Compound  Space group  System  Method  Remark  Result
an α-In2Se3-type monolayer of Ga2S3  -  at +4% biaxial strain, in a form that is polar, but stacked as AbBaC, on the polar form's lattice  r2SCAN+rVV10  not checked against measurements  total-energy difference E − E(polar) 3.25 meV per 5-atom cell
TiN(100) surface carrying 8.4 adsorbed bromine atoms per nm², with no adsorbates beforehand  -  removal of one surface atom as TiBr4(g), 0.71 nm² cell  r2SCAN+rVV10  not checked against measurements; an upper bound  ΔE_removal at the most favorable site found, with any ligands drawn from the surface 3.12 eV
hydroxylated α-Al2O3(0001), with 15.3 bridging OH per nm²  -  Cl atom (in Cl3Zr; bonded to Zr; accepting an H bond from O; Cl-Zr 2.42 Å; one of 2 alike) of the adsorbed product of the step O-H* + ZrCl4 → O-ZrCl3* + HCl, coverage 0.73 per nm²  r2SCAN on r2SCAN+rVV10 geometries  the product may have lower forms  Bader atomic charge q(Cl) in the electronic ground state -0.67 e; Bader atomic charge q(Cl) in the core-hole final state, hole charge counted 0.06 e; adsorbate Bader electron gain in the core-hole state (overstates charge transfer) 0.19; initial-state ΔBE(Cl 2p3/2) range across like atoms (max − min) 0.13 eV
bixbyite indium(III) oxide  -  N_O-N_O pair, charge +3, spin 1/2, about C1 symmetry, nucleus: In with 5 O at 2.09 to 2.18 Å, 3.58 Å from the atom with the most spin  HSE06 hybrid DFT  the isotropic part lacks core polarization  ¹¹⁵In hyperfine A-tensor eigenvalue with the smallest absolute value 7.79 MHz; indium-115 hyperfine tensor eigenvalue with the second-largest absolute value 8.13 MHz; ¹¹⁵In HFC tensor principal value of greatest magnitude 13.2 MHz
gas-phase dissociative electron attachment e⁻ + Hf(OMe)3 → Hf(OMe)2⁻ + OCH3  -  -  PBE0-D3(BJ)//ωB97X-D3(BJ)  not checked against measurements  thermochemical threshold at 0 K 4.58 eV
amorphous InGaZnO4 (a-InGaZnO4)  -  O atom (bonded to 1 In, 1 Ga and 1 Zn; 3.23 Å from the defect) at interstitial H (charge +1; as a hydroxyl; nearest metals Ga at 2.5 Å, Zn at 2.5 Å, Zn at 2.7 Å, Ga at 2.8 Å and Ga at 3.0 Å)  r2SCAN meta-GGA  such values missed their lab check; a learned potential made the glass; includes a lasting rearrangement of the glass  C_Q(¹⁷O) -3.29 MHz; quadrupolar asymmetry 0.70
the aqueous cleavage of the Si-Ge bond of SiH3-GeH3 (a cluster model of SiGe) by F⁻  -  3 further explicit waters, etchant at 1 mol/L, associative path  DLPNO-CCSD(T)/CBS//B3LYP-D4 plus ωB97M-V/SMD solvation  this method missed its lab check; no saddle was found, so a constrained structure stands in for it  ΔG(isolated reactants → TS3) at 25 °C with the Si-O bond forming in TS3 63.8 kJ/mol
amorphous Si3N4 surface with 4.3 NH2 nm⁻² and 4.3 NH nm⁻²  -  reaction N-H* + SiMe2(nOct)(NMe2) → N-SiMe2(nOct)* + HNMe2 (SiMe2(nOct)(NMe2) = (dimethylamino)dimethyl(octyl)silane), 2.33 nm² cell, gas at 10 Pa  transition-state theory on ωB97M-V//r2SCAN+rVV10  r2SCAN+rVV10 missed its lab check on sticking probabilities; its edge-sharing tetrahedra may be unusually reactive; one patch of a glass that a learned potential made; the slab has a lower form  Arrhenius activation energy of the surface reaction starting from the adsorbed state at 250 °C 1.56 eV; log10 of the surface reaction rate constant relative to the adsorbed state, k in s⁻¹, T = 250 °C -3.8; log10(k_−1/s⁻¹) for the reverse step at 250 °C -6.3; decadic logarithm of the reaction probability per incident molecule at 250 °C -13.2
wurtzite Al0.67Sc0.33N(0001) film sandwiched between two Al(111) electrodes under short-circuit boundary conditions  -  8 cation planes thick, ordered alloy with zigzag chains of the rarer cation, fcc Al strained to fit the film, abrupt single-domain model, with 1/3 N added for each outermost cation at its top interface  r2SCAN+rVV10  not checked against measurements; an electrode reconstructed; such voltages were far off in lab checks, mostly with the wrong sign  V_bi at D = 0 (top electron barrier minus bottom) -0.14 V
the aqueous cleavage of the Si-N bond of Si(OH)3-NH2 (a cluster model of silicon nitride) by F⁻  -  3 further explicit waters, etchant at 1 mol/L, associative path  ωB97M-V/SMD//B3LYP-D4  this method missed its lab check; ωB97M-V's Si-N barriers are far below those from measured etch rates  Gibbs free energy barrier at 25 °C (largest rise from the reactants or any preceding minimum) 46.0 kJ/mol; log10(k_Eyring/s⁻¹) per bond at 25 °C with 1 mol/L etchant 4.7; Eyring log(k_2/M⁻¹ s⁻¹) per bond at 25 °C and infinite dilution 4.7
the gas-phase ion-pair formation e⁻ + TiCl2(OH)2 → TiCl2(OH)⁺ + OH⁻ + e⁻  -  -  ωB97M-V//ωB97X-D3(BJ)  not checked against measurements  thermochemical threshold at 0 K 11.18 eV
gaseous BFCl2⁺  -  doublet, cation of: dichlorofluoroborane  ωB97X-D3(BJ)  -  B partial atomic charge (Hirshfeld) 0.38 e; F partial atomic charge (Hirshfeld) -0.04 e; Hirshfeld charge q(Cl) per atom 0.33 e; Hirshfeld spin density on B 0.02; Hirshfeld spin density on F 0.00; integrated spin density on each Cl atom (Hirshfeld partitioning) 0.49
interstitial H at the (110) twin boundary in MnP-type NiSi  -  most stable interstitial site, one solute atom per 0.68 nm²  r2SCAN meta-GGA  not checked against measurements  segregation energy, E_seg, with the solute at an interstitial site in bulk NiSi as reference (negative for attraction) -0.06 eV
reaction of MoF6 gas with 3 CH3CH(CH3)OH gas to form solid molybdenum, 3 CH3C(CH3)O(g) and 6 HF(g)  -  -  rev-vdW-DF2  this method missed its lab check, putting depositions too far uphill  reaction energy (electronic) 3.64 eV; free energy of reaction, ΔG_r, at 200 °C and a partial pressure of 1 bar for each gas -0.39 eV; free energy of reaction, ΔG_r, at 300 °C and a partial pressure of 1 bar for each gas -1.15 eV; free energy of reaction, ΔG_r, at 400 °C and a partial pressure of 1 bar for each gas -1.92 eV
rhombohedral RbGa7  R-3m, no. 166  -  r2SCAN meta-GGA  -  lattice parameter a (hexagonal setting) 6.625 Å; c (hexagonal axes) 28.379 Å
Zr at the Σ5 (001) twist boundary in face-centred cubic Rh  -  substituting on the most compressed Rh site, one solute atom per 0.72 nm²  r2SCAN meta-GGA  this method missed its lab check  segregation energy relative to a substitutional site in bulk Rh (negative = favorable segregation) 0.11 eV
dehydrated a-SiO2 (1.4 free OH nm⁻², strained and exposed Si)  -  reaction GeCl4 → GeCl3* + Cl*, 1.45 nm² cell  ωB97M-V//r2SCAN+rVV10  r2SCAN+rVV10 missed its lab check on barriers; one patch of a glass that a learned potential made; the slab has a lower form  barrier height measured from the adsorbed state 0.60 eV; transition-state level, with the zero of energy at the separated reactants -0.03 eV
3C-silicon carbide  F-43m, no. 216  In_i center, in the lowest form on its migration path  r2SCAN meta-GGA  not checked against measurements  lowest eigenvalue of the elastic dipole tensor in charge state +3, with the Fermi level at the VBM (positive for lattice expansion) 21.9 eV; intermediate principal component of the defect elastic dipole in charge state +3, Fermi energy at the valence-band maximum, positive for a defect that expands the host 28.1 eV; largest principal value of the elastic dipole tensor in charge state +3 with the Fermi level at the VBM (positive for lattice expansion) 30.1 eV
gas-phase formation of BBr2OCHO and HBr from BBr3 and HCOOH by protonolysis  -  -  PBE0-D3(BJ)//ωB97X-D3(BJ)  the same calculation in ωB97M-V missed its lab check on activation energies; the saddle lies below the separated products  H(TS) − H(separated reactants) at 298 K on the singlet (S = 0) surface -20.1 kJ/mol
one Zr atom on free-standing pristine monolayer 1T-PtS2  -  where it lands  r2SCAN+rVV10  -  q_Bader(Zr) 1.96 e; μ_Zr (Hirshfeld) 0.00 Bohr magnetons; total spin moment M_tot 0 Bohr magnetons; minimum Zr–S distance 2.43 Å; minimum Zr–Pt distance 2.72 Å
[Fe(C2H3N3)(H2O)5]3+ cation in aqueous media  -  octahedral, sextet, ligand bound by 1 ring N, protonated at ring N; ligand, in any protonation state: 1,2,3-triazole  ωB97M-V/SMD//B3LYP-D4 with no outer waters  -  IAO charge on Fe 2.00 e; intrinsic atomic orbital charge on the 1,2,3-triazole ligand 0.23 e; mean IAO charge of the aqua ligands 0.15 e; maximum hydrogen IAO charge 0.462 e; spin population on Fe 4.40
gas-phase dissociative ionization e⁻ + SnMe2(NH2)2 → SnMe2(NH2)⁺ + NH2 + 2 e⁻  -  -  B2GP-PLYP-D3(BJ)//ωB97X-D3(BJ)  not checked against measurements  thermochemical threshold at 0 K 9.33 eV
reaction Al(Me-amd)(C2H5)2* → Al(Me-amd)(C2H5)* + C2H5* on Al-terminated θ-CuAl2(001)  -  Me-amd: N,N'-dimethylacetamidinate  optB88-vdW//rev-vdW-DF2  this method puts whole depositions too far uphill  surface reaction energy ΔE, each adsorbate in its own cell -0.23 eV
O vacancy in a stack of amorphous Al2O3 sandwiched between TiN(001) electrodes  -  2.0 Å from the electrode's outer plane at interface 2, at a site bonded to 2 Al + 1 Ti, 8.6×10¹³ per cm²  HSE06 hybrid DFT  one site in one model  number of electrons transferred from the defect to the electrode (Bader) 0.43
interstitial H atom near the interface of Al2O3 with GaN(0001)  -  3.7 Å into the amorphous Al2O3 from interface 1, the Ga face, (0001), of GaN against Al2O3, bonded to 1 O at charge +1, bonded to 1 Al at charge -1  HSE06 hybrid DFT  one site in one model; one charge is only metastable; its depth differs with its charge; this method missed its lab check; includes rebonding  configuration coordinate displacement ΔQ for the +1/0 transition 5.7 amu^½ Å
gas-phase reaction W(O)Et4 → W(O)Et3 + Et  -  -  a collision-limit estimate on ωB97M-V//PBE0-D3(BJ)  not checked against measurements  log10 of an upper bound on the high-pressure rate constant in s⁻¹ at 200 °C 2.8; log10 of an upper bound on the high-pressure rate constant in s⁻¹ at 300 °C 6.0; log10 of an upper bound on the high-pressure rate constant in s⁻¹ at 400 °C 8.3
clean (111) surface of copper  -  surface Cu atom (bonded to 9 Cu, and to Br of the adsorbate; level with the adsorbate-free surface's top heavy atom; one of 3 alike) beside reacted BrF3 (split into Br (on Cu) and 3 × F (on Cu)), coverage 1.14 per nm²  r2SCAN ΔSCF on r2SCAN+rVV10 geometries  its lab check passed, but had no case like this; other products may be lower  Cu 2p3/2 BE (vs. E_F, one-point calibration to experiment) 932.63 eV; Cu 2p3/2 binding energy shift relative to the substrate peak -0.17 eV; initial-state contribution to the substrate-referenced copper 2p3/2 binding-energy shift -0.30 eV; final-state component of the Cu 2p3/2 CLS (referenced to the substrate line) 0.13 eV
adatom-bearing Ir(111)  -  added Ir atom (originally bonded to 3 Ir) carrying 3 HCOO, 1.59 nm² cell  r2SCAN+rVV10  a state may be metastable  Bader charge of the Ir atom 0.69 e; total ligand charge from Bader analysis -1.63 e; outward relaxation of the Ir atom -0.11 Å; minimum bond length of the Ir atom to the surface 2.45 Å; N_b(Ir–surface), remaining 3
gaseous Cu(hfac)(vtms)  -  hfac: hexafluoroacetylacetonato, vtms: vinyltrimethylsilane  PBE0-D3(BJ)  -  Cu-L bond length (L bound through O) 1.941 Å; shortest Cu-C bond in the coordination sphere of the central atom 1.976 Å; maximum Cu-C distance between the central atom and its ligands 1.983 Å; q(Cu) of the central atom, IAO 0.91 e; atoms-in-molecules (AIM) charge of the central Cu atom 0.77 e
P4mm BaTiO3(001) slab between two RuO2-terminated SrRuO3(001) electrodes held at the same potential  -  9 cation planes thick, ending in BaO, cubic perovskite SrRuO3 strained to fit the film, abrupt single-domain model, polarity named as it started  r2SCAN+rVV10  not checked against measurements  average out-of-plane polar displacement of cations relative to anions in the bulk 0.14 Å
monoclinic hafnia  -  N_O-Al_Hf pair, in its lowest form at each charge  HSE06 hybrid DFT  the pair may not be bound; its two charges lie on unlike sites or axes; not checked against measurements  thermodynamic transition level ε(+2/-2) relative to the valence band maximum at a hydrostatic volumetric strain of -1.5% 2.428 eV; thermodynamic transition level ε(+2/-2) relative to the valence band maximum at a hydrostatic volumetric strain of +1.5% 2.425 eV; Fermi level above E_V at which the stable charge state changes between +2 and -2, with -2% biaxial strain in the (001) plane 2.388 eV; Fermi level above E_V at which the stable charge state changes between +2 and -2, with +2% biaxial strain in the (001) plane 2.479 eV; Fermi level above E_V at which the stable charge state changes between +2 and -2, at -1% strain under uniaxial stress along [100] 2.433 eV; Fermi level above E_V at which the stable charge state changes between +2 and -2, at +1% strain under uniaxial stress along [100] 2.409 eV
an isolated pair of neutral Ti and Hf atoms  -  lowest electronic state found, spin-unrestricted  scalar-relativistic r2SCAN  -  expectation value of S² at a separation of 0.3 Å 0.00; expectation value of S² at a separation of 0.35 Å 0.00; expectation value of S² at a separation of 0.4 Å 0.00; expectation value of S² at a separation of 0.45 Å 0.00; expectation value of S² at a separation of 0.5 Å 0.00; expectation value of S² at a separation of 0.6 Å 0.00